Calculated properties

When a Zn atom (bonded to 4 O at 1.91 to 2.03 Å) in amorphous InGaZnO4 (cooled at 3 K/ps) (defect-free, quenched sample 7) is calculated with r2SCAN with semicore states (remark: such values missed their lab check; a learned potential made the glass), the ⁶⁷Zn quadrupolar coupling constant C_Q is 17.4 MHz.